Simulation summary

Task: estimate the r2SCAN+rVV10 result for FeMoO4Cl in P4/nmm.
Answer: polycrystalline shear modulus in the Voigt-Reuss-Hill approximation 16.75 GPa, Young's modulus (Voigt–Reuss–Hill average) 44.40 GPa, maximum site-projected spin moment 3.946 Bohr magnetons and Poisson's ratio (Voigt–Reuss–Hill average) 0.325

Q: What does PET-OMat-S (machine-learned potential) give for Mn2W7 in P-3m1, trigonal?
A: The polycrystalline shear modulus in the Voigt-Reuss-Hill approximation is 111.0 GPa, the Young's modulus (Voigt–Reuss–Hill average) is 290.5 GPa, the stiffness matrix element C11 is 405.6 GPa, the stiffness matrix element C12 is 178.7 GPa, the stiffness matrix element C13 is 172.7 GPa and the stiffness matrix element C33 is 423.2 GPa.

Task: estimate the SevenNet-0 (machine-learned potential) result for Mg4IrCu3 in P4/mmm.
Answer: polycrystalline shear modulus in the Voigt-Reuss-Hill approximation 21.54 GPa, Young's modulus (Voigt–Reuss–Hill average) 59.68 GPa, stiffness matrix element C11 133.3 GPa, stiffness matrix element C12 44.08 GPa, stiffness matrix element C13 81.17 GPa and stiffness matrix element C33 102.8 GPa

Q: What does MACE-MPA-0 (machine-learned potential) give for GaSiO3 in P-31m?
A: The polycrystalline shear modulus in the Voigt-Reuss-Hill approximation is 65.82 GPa, the Young's modulus (Voigt–Reuss–Hill average) is 170.6 GPa, the stiffness matrix element C11 is 324.3 GPa, the stiffness matrix element C12 is 105.1 GPa, the stiffness matrix element C13 is 59.62 GPa and the stiffness matrix element C33 is 203.8 GPa.

Q: What does SevenNet-l3i5 (machine-learned potential) give for V3Cr2 in R-3m, rhombohedral?
A: The polycrystalline shear modulus in the Voigt-Reuss-Hill approximation is 44.54 GPa, the Young's modulus (Voigt–Reuss–Hill average) is 125.0 GPa, the stiffness matrix element C11 is 284.4 GPa, the stiffness matrix element C12 is 190.7 GPa, the stiffness matrix element C13 is 185.0 GPa and the stiffness matrix element C33 is 260.2 GPa.

Q: What does SevenNet-0 (machine-learned potential) give for Mg4Bi2O in I4/mmm, tetragonal?
A: The polycrystalline shear modulus in the Voigt-Reuss-Hill approximation is 11.75 GPa, the Young's modulus (Voigt–Reuss–Hill average) is 32.56 GPa, the stiffness matrix element C11 is 78.06 GPa, the stiffness matrix element C12 is 32.54 GPa, the stiffness matrix element C13 is 34.41 GPa and the stiffness matrix element C33 is 67.78 GPa.

Task: estimate the MACE-MPA-0 (machine-learned potential) result for Mg2PdO4 in Cmmm, orthorhombic.
Answer: polycrystalline shear modulus in the Voigt-Reuss-Hill approximation 54.85 GPa, Young's modulus (Voigt–Reuss–Hill average) 139.8 GPa, Poisson's ratio (Voigt–Reuss–Hill average) 0.274, isotropic aggregate VP 6.219 km s⁻¹, transverse acoustic velocity vT in polycrystalline form 3.469 km s⁻¹ and Debye temperature (elastic) 510.9 K

Task: estimate the DFT-PBEsol result for Sr2CuSb in Fm-3m, cubic (in the Sr2AuSb lattice).
Answer: polycrystalline shear modulus in the Voigt-Reuss-Hill approximation 22.96 GPa, Young's modulus (Voigt–Reuss–Hill average) 56.65 GPa, stiffness matrix element C11 73.16 GPa, stiffness matrix element C12 16.55 GPa and stiffness matrix element C44 19.96 GPa

Q: What does PET-OMat-S (machine-learned potential) give for NiAuAg3In in P-6m2, hexagonal?
A: The polycrystalline shear modulus in the Voigt-Reuss-Hill approximation is 17.68 GPa, the Young's modulus (Voigt–Reuss–Hill average) is 50.06 GPa, the stiffness matrix element C11 is 142.6 GPa, the stiffness matrix element C12 is 106.5 GPa, the stiffness matrix element C13 is 56.96 GPa and the stiffness matrix element C33 is 169.6 GPa.

Q: What does SevenNet-l3i5 (machine-learned potential) give for MnCu14Sn in P4/mmm, tetragonal?
A: The polycrystalline shear modulus in the Voigt-Reuss-Hill approximation is 35.13 GPa, the Young's modulus (Voigt–Reuss–Hill average) is 97.17 GPa, the stiffness matrix element C11 is 201.1 GPa, the stiffness matrix element C12 is 92.14 GPa, the stiffness matrix element C13 is 124.9 GPa and the stiffness matrix element C33 is 159.0 GPa.

Q: What does vdW-DF2 give for MgAs2O6 in P-31m, trigonal?
A: The polycrystalline shear modulus in the Voigt-Reuss-Hill approximation is 73.40 GPa, the Young's modulus (Voigt–Reuss–Hill average) is 183.9 GPa, the stiffness matrix element C11 is 296.0 GPa, the stiffness matrix element C12 is 114.1 GPa and the stiffness matrix element C13 is 46.75 GPa.

Task: estimate the rigid-ion Morse (force field) result for Ba2SnGeO6 in P4/mmm, tetragonal.
Answer: polycrystalline shear modulus in the Voigt-Reuss-Hill approximation 96.54 GPa, Young's modulus (Voigt–Reuss–Hill average) 242.8 GPa, stiffness matrix element C11 253.4 GPa, stiffness matrix element C12 116.8 GPa, stiffness matrix element C13 123.0 GPa and stiffness matrix element C33 273.1 GPa

Task: estimate the PET-OMat-S (machine-learned potential) result for La4InGa3O12 in P-1, triclinic.
Answer: polycrystalline shear modulus in the Voigt-Reuss-Hill approximation 64.98 GPa, Young's modulus (Voigt–Reuss–Hill average) 170.2 GPa, Poisson's ratio (Voigt–Reuss–Hill average) 0.310, isotropic aggregate VP 5.837 km s⁻¹, transverse acoustic velocity vT in polycrystalline form 3.065 km s⁻¹ and Debye temperature (elastic) 435.6 K

Q: What does SevenNet-l3i5 (machine-learned potential) give for Ba2ZnO2Cl2 in C2/m, monoclinic?
A: The polycrystalline shear modulus in the Voigt-Reuss-Hill approximation is 13.97 GPa, the Young's modulus (Voigt–Reuss–Hill average) is 36.89 GPa, the Poisson's ratio (Voigt–Reuss–Hill average) is 0.320, the isotropic aggregate VP is 3.521 km s⁻¹, the transverse acoustic velocity vT in polycrystalline form is 1.810 km s⁻¹ and the Debye temperature (elastic) is 207.4 K.

Q: What does Stillinger-Weber (force field) give for Zn4S2SeTe in Pm, monoclinic?
A: The polycrystalline shear modulus in the Voigt-Reuss-Hill approximation is 35.46 GPa, the Young's modulus (Voigt–Reuss–Hill average) is 93.44 GPa, the Poisson's ratio (Voigt–Reuss–Hill average) is 0.318, the isotropic aggregate VP is 5.242 km s⁻¹, the transverse acoustic velocity vT in polycrystalline form is 2.710 km s⁻¹ and the Debye temperature (elastic) is 318.2 K.

Q: What does PET-OMat-S (machine-learned potential) give for MgZn3Hg2Te6 in C2, monoclinic?
A: The polycrystalline shear modulus in the Voigt-Reuss-Hill approximation is 17.20 GPa, the Young's modulus (Voigt–Reuss–Hill average) is 44.73 GPa, the Poisson's ratio (Voigt–Reuss–Hill average) is 0.301, the isotropic aggregate VP is 3.203 km s⁻¹, the transverse acoustic velocity vT in polycrystalline form is 1.710 km s⁻¹ and the Debye temperature (elastic) is 177.9 K.

Q: What does SevenNet-l3i5 (machine-learned potential) give for WNiAl in Cmmm, orthorhombic (remark: doubtful: it relaxed to a cell whose proportions differ from the given one's by over 8%)?
A: The polycrystalline shear modulus in the Voigt-Reuss-Hill approximation is 60.37 GPa, the Young's modulus (Voigt–Reuss–Hill average) is 163.6 GPa, the Poisson's ratio (Voigt–Reuss–Hill average) is 0.355, the isotropic aggregate VP is 4.961 km s⁻¹, the transverse acoustic velocity vT in polycrystalline form is 2.353 km s⁻¹ and the Debye temperature (elastic) is 329.5 K.

Q: What does SevenNet-l3i5 (machine-learned potential) give for RuRh2Al3 in P-3m1, trigonal?
A: The polycrystalline shear modulus in the Voigt-Reuss-Hill approximation is 69.45 GPa, the Young's modulus (Voigt–Reuss–Hill average) is 186.5 GPa, the stiffness matrix element C11 is 297.2 GPa, the stiffness matrix element C12 is 156.7 GPa, the stiffness matrix element C13 is 144.2 GPa and the stiffness matrix element C33 is 290.2 GPa.

Task: estimate the DFT-PBEsol result for Mg3Nb2O8 in C2/m, monoclinic.
Answer: polycrystalline shear modulus in the Voigt-Reuss-Hill approximation 53.78 GPa, Young's modulus (Voigt–Reuss–Hill average) 139.6 GPa, median photon energy of the optical transitions 8.078 eV, Poisson's ratio (Voigt–Reuss–Hill average) 0.298 and isotropic aggregate VP 6.664 km s⁻¹

Q: What does SevenNet-l3i5 (machine-learned potential) give for NbMo5Ir2 in P-4m2, tetragonal?
A: The polycrystalline shear modulus in the Voigt-Reuss-Hill approximation is 64.94 GPa, the Young's modulus (Voigt–Reuss–Hill average) is 179.7 GPa, the stiffness matrix element C11 is 381.8 GPa, the stiffness matrix element C12 is 224.4 GPa, the stiffness matrix element C13 is 177.7 GPa and the stiffness matrix element C33 is 394.7 GPa.

Task: estimate the PET-OMAD-S (machine-learned potential) result for Mg5Cd in Amm2 (on the lattice of Mg5In).
Answer: polycrystalline shear modulus in the Voigt-Reuss-Hill approximation 17.31 GPa, Young's modulus (Voigt–Reuss–Hill average) 44.45 GPa, Poisson's ratio (Voigt–Reuss–Hill average) 0.284, isotropic aggregate VP 4.450 km s⁻¹, transverse acoustic velocity vT in polycrystalline form 2.443 km s⁻¹ and Debye temperature (elastic) 288.0 K

Q: What does SevenNet-l3i5 (machine-learned potential) give for MoCo5Pt6 in Immm, orthorhombic?
A: The polycrystalline shear modulus in the Voigt-Reuss-Hill approximation is 80.99 GPa, the Young's modulus (Voigt–Reuss–Hill average) is 215.7 GPa, the Poisson's ratio (Voigt–Reuss–Hill average) is 0.332, the isotropic aggregate VP is 4.534 km s⁻¹, the transverse acoustic velocity vT in polycrystalline form is 2.276 km s⁻¹ and the Debye temperature (elastic) is 316.7 K.

Task: estimate the PET-OMAD-S (machine-learned potential) result for YAgSe2 in C2/m, monoclinic.
Answer: polycrystalline shear modulus in the Voigt-Reuss-Hill approximation 19.11 GPa, Young's modulus (Voigt–Reuss–Hill average) 49.97 GPa, Poisson's ratio (Voigt–Reuss–Hill average) 0.308, isotropic aggregate VP 3.414 km s⁻¹, transverse acoustic velocity vT in polycrystalline form 1.800 km s⁻¹ and Debye temperature (elastic) 205.0 K

Q: What does SevenNet-l3i5 (machine-learned potential) give for distrontium iridium tetroxide (Sr2IrO4) in I4/mmm, tetragonal?
A: The polycrystalline shear modulus in the Voigt-Reuss-Hill approximation is 56.22 GPa, the Young's modulus (Voigt–Reuss–Hill average) is 147.6 GPa, the stiffness matrix element C11 is 251.1 GPa, the stiffness matrix element C12 is 75.45 GPa, the stiffness matrix element C13 is 72.95 GPa and the stiffness matrix element C33 is 236.3 GPa.